orthorhombic ZnRuP [Pnma]; r²SCAN; real part ε_1 of the complex permittivity for 633 nm light: 9.5; absorptive part ε_2 of the complex permittivity for 633 nm light: 16
tetragonal PdRhTi2 [P4/mmm]; r²SCAN; real part ε_1 of the complex permittivity for 633 nm light: -4.1; absorptive part ε_2 of the complex permittivity for 633 nm light: 17
orthorhombic CoW3B4 [Pmm2]; r²SCAN; real part ε_1 of the complex permittivity for 633 nm light: 0.57; absorptive part ε_2 of the complex permittivity for 633 nm light: 23
orthorhombic Zn2Ni3Ge [Cmmm]; r²SCAN; real part ε_1 of the complex permittivity for 633 nm light: -3.5; absorptive part ε_2 of the complex permittivity for 633 nm light: 12
La2Pt3 [Cmce]; r²SCAN; real part ε_1 of the complex permittivity for 633 nm light: 5.7; absorptive part ε_2 of the complex permittivity for 633 nm light: 16
tetragonal Ir2Ni2Y2P3 [I-4m2]; r²SCAN; real part ε_1 of the complex permittivity for 633 nm light: 4.7; absorptive part ε_2 of the complex permittivity for 633 nm light: 19
Sc2Hf3N4 [P-3m1]; r²SCAN; real part ε_1 of the complex permittivity for 633 nm light: -1.3; absorptive part ε_2 of the complex permittivity for 633 nm light: 7.8
cubic CuRhRuSi [F-43m]; r²SCAN; real part ε_1 of the complex permittivity for 633 nm light: -1.4; absorptive part ε_2 of the complex permittivity for 633 nm light: 15
orthorhombic Nb5Sc [Cmmm]; r²SCAN; real part ε_1 of the complex permittivity for 633 nm light: -7.7; absorptive part ε_2 of the complex permittivity for 633 nm light: 16
monoclinic Au4Ag3Pd2 [C2/m]; r²SCAN; real part ε_1 of the complex permittivity for 633 nm light: -6.9; absorptive part ε_2 of the complex permittivity for 633 nm light: 12
cubic NiCuTe [F-43m]; r²SCAN; real part ε_1 of the complex permittivity for 633 nm light: 6.3; absorptive part ε_2 of the complex permittivity for 633 nm light: 8.1
monoclinic ZnLa6Se5 [C2/m]; r2SCAN+rVV10; real part ε_1 of the complex permittivity for 633 nm light: -1.7; absorptive part ε_2 of the complex permittivity for 633 nm light: 5.0
tetragonal YMg2CBi [P4/mmm]; r²SCAN; real part ε_1 of the complex permittivity for 633 nm light: 15; absorptive part ε_2 of the complex permittivity for 633 nm light: 19
cubic SnAs2 [Pa-3]; r2SCAN+rVV10; real part ε_1 of the complex permittivity for 633 nm light: 11; absorptive part ε_2 of the complex permittivity for 633 nm light: 25
cubic WCu3Te4 [P-43m]; r2SCAN+rVV10; real part ε_1 of the complex permittivity for 633 nm light: 17; absorptive part ε_2 of the complex permittivity for 633 nm light: 14
tetragonal RhNiFeMo [I-4m2]; r²SCAN; real part ε_1 of the complex permittivity for 633 nm light: 2.1; absorptive part ε_2 of the complex permittivity for 633 nm light: 37
hexagonal CuTlTe [P-6m2]; r2SCAN+rVV10; real part ε_1 of the complex permittivity for 633 nm light: 17; absorptive part ε_2 of the complex permittivity for 633 nm light: 2.8
tetragonal W4VTa [P4/mmm]; r²SCAN; real part ε_1 of the complex permittivity for 633 nm light: -0.97; absorptive part ε_2 of the complex permittivity for 633 nm light: 22
tetragonal RuBaSi [P4/nmm]; r²SCAN; real part ε_1 of the complex permittivity for 633 nm light: 4.6; absorptive part ε_2 of the complex permittivity for 633 nm light: 7.5
Pt4Cu15Au [P4/mmm]; r²SCAN; real part ε_1 of the complex permittivity for 633 nm light: -12; absorptive part ε_2 of the complex permittivity for 633 nm light: 18
CuNbSe2 [P21/m]; r²SCAN; real part ε_1 of the complex permittivity for 633 nm light: 10; absorptive part ε_2 of the complex permittivity for 633 nm light: 7.0
Sr5Cd4In [P4/mmm]; r²SCAN; real part ε_1 of the complex permittivity for 633 nm light: -6.1; absorptive part ε_2 of the complex permittivity for 633 nm light: 13
La2Ag3Zn4In [P-4m2]; r²SCAN; real part ε_1 of the complex permittivity for 633 nm light: -6.8; absorptive part ε_2 of the complex permittivity for 633 nm light: 14
orthorhombic AgNb3 [Cmmm]; r²SCAN; real part ε_1 of the complex permittivity for 633 nm light: -9.9; absorptive part ε_2 of the complex permittivity for 633 nm light: 28